Calculated properties

* amorphous InZnO_x (In/Zn = 1/5), Zn atom (bonded to 4 O at 1.88 to 1.97 Å), defect-free quenched configuration #4: r2SCAN with semicore states (remark: such values missed their lab check; a learned potential made the glass) QCC C_Q for Zn-67 -12.0 MHz
* amorphous Ga-Zn oxide (Ga:Zn = 2:1), Zn atom (bonded to 3 O and 1 H; to 3 O without the defect; 1.82 Å from the defect) at interstitial H (charge -1; as H on metal; nearest metals Ga at 1.6 Å, Zn at 1.8 Å, Zn at 3.0 Å, Ga at 3.4 Å and Ga at 3.4 Å): LAK on r2SCAN geometries (remark: such values missed their lab check; a learned potential made the glass; usually not the lowest form at this charge) QCC C_Q for Zn-67 27.7 MHz
* amorphous In-Zn oxide (In:Zn = 1:2), Zn atom (bonded to 4 O at 1.94 to 2.01 Å) (the lower in coupling of 2 such), defect-free, quenched sample 7: LAK on r2SCAN geometries (remark: such values missed their lab check; a learned potential made the glass) QCC C_Q for Zn-67 -15.8 MHz
* amorphous GaZnO_x (Ga/Zn = 1/2), Zn atom (with a share of the trapped electrons; neighbours O at 1.95, 1.96 and 2.07 Å; nearest metal Zn at 2.45 Å; 1.98 Å from the defect) at an O vacancy holding one H (charge -1; as H on metal; the missing O was bonded to 1 Ga and 3 Zn; nearest metals Zn at 1.7 Å, Ga at 1.9 Å, Zn at 1.9 Å, Zn at 2.0 Å and Zn at 3.5 Å): LAK on r2SCAN geometries (remark: such values missed their lab check; a learned potential made the glass; it may ionize in a larger cell; metals trap two of the electrons, and in HSE06 such forms are almost never as stable as charge +1) QCC C_Q for Zn-67 18.4 MHz, EFG asymmetry parameter η 0.42
* amorphous InZnO_x (In/Zn = 1/3), Zn atom (bonded to 4 O; 2.96 Å from the defect) at an O vacancy (charge 0; the missing O was bonded to 1 In and 3 Zn; nearest metals Zn at 1.5 Å, Zn at 1.5 Å, In at 2.1 Å, Zn at 2.5 Å and Zn at 3.0 Å): r2SCAN meta-GGA (remark: such values missed their lab check; a learned potential made the glass; it may ionize in a larger cell) QCC C_Q for Zn-67 32.1 MHz, EFG asymmetry parameter η 0.16
* amorphous InZnO_x (In/Zn = 1/1), Zn atom (bonded to 4 O; 3.55 Å from the defect) at interstitial H (charge -1; as a hydroxyl; nearest metals In at 2.5 Å, In at 2.7 Å, In at 2.8 Å, In at 2.8 Å and In at 3.1 Å): HSE06 on r2SCAN geometries (remark: such values missed their lab check; a learned potential made the glass; it may ionize in a larger cell; metals trap two of the electrons, and in HSE06 such forms are almost never as stable as charge +1) QCC C_Q for Zn-67 -16.9 MHz
* amorphous InGaZnO_x (In/Ga/Zn molar ratio 2/1/3), Zn atom (bonded to 4 O; to 5 O without the defect; 2.53 Å from the defect) at interstitial H (charge -1; as H on metal; nearest metals Zn at 1.7 Å, Zn at 1.7 Å, Zn at 2.5 Å, Zn at 2.7 Å and In at 3.0 Å): r2SCAN meta-GGA (remark: such values missed their lab check; a learned potential made the glass; usually not the lowest form at this charge; includes a lasting rearrangement of the glass) QCC C_Q for Zn-67 29.9 MHz, EFG asymmetry parameter η 0.76
* amorphous GaZnO_x (Ga/Zn = 1/5), Zn atom (bonded to 4 O; 3.93 Å from the defect) at interstitial H (charge +1; as a hydroxyl; nearest metals Zn at 2.4 Å, Zn at 2.5 Å, Zn at 2.6 Å, Zn at 2.8 Å and Zn at 2.8 Å): LAK on r2SCAN geometries (remark: such values missed their lab check; a learned potential made the glass) QCC C_Q for Zn-67 23.2 MHz
* amorphous InGaZnO_x (In/Ga/Zn molar ratio 1/3/6), Zn atom (bonded to 4 O; 2.69 Å from the defect) at interstitial H (charge -1; as a hydroxyl; nearest metals Zn at 2.4 Å, In at 2.6 Å, Ga at 2.6 Å, Ga at 2.6 Å and Zn at 2.7 Å): LAK on r2SCAN geometries (remark: such values missed their lab check; a learned potential made the glass; metals trap two of the electrons, and in HSE06 such forms are almost never as stable as charge +1; the sign means little, as η is near 1) QCC C_Q for Zn-67 14.3 MHz
* amorphous GaZnO_x (Ga/Zn = 1/1), Zn atom (bonded to 4 O; 3.06 Å from the defect) at interstitial H (charge +1; as a hydroxyl; nearest metals Ga at 2.4 Å, Zn at 2.4 Å, Ga at 3.0 Å, Zn at 3.1 Å and Zn at 3.5 Å): LAK on r2SCAN geometries (remark: such values missed their lab check; a learned potential made the glass) QCC C_Q for Zn-67 38.0 MHz
* amorphous InGaZnO_x (In/Ga/Zn molar ratio 1/1/2), Zn atom (bonded to 4 O; 1.88 Å from the defect) at an O vacancy (charge +2; the missing O was bonded to 4 Zn; nearest metals Zn at 1.9 Å, Zn at 2.2 Å, Zn at 2.4 Å, Zn at 2.7 Å and Zn at 2.9 Å): HSE06 on r2SCAN geometries (remark: such values missed their lab check; a learned potential made the glass) QCC C_Q for Zn-67 42.1 MHz
* amorphous InGaZnO_x (In/Ga/Zn molar ratio 5/1/6), Zn atom (neighbours O at 1.90, 1.97, 1.99 and 2.09 Å; nearest metal Ga at 2.93 Å; 3.14 Å from the defect) at interstitial H (charge +1; as a hydroxyl; nearest metals Zn at 2.4 Å, Ga at 2.6 Å, Zn at 2.6 Å, Zn at 2.7 Å and In at 2.8 Å): LAK on r2SCAN geometries (remark: such values missed their lab check; a learned potential made the glass) QCC C_Q for Zn-67 34.9 MHz, EFG asymmetry parameter η 0.60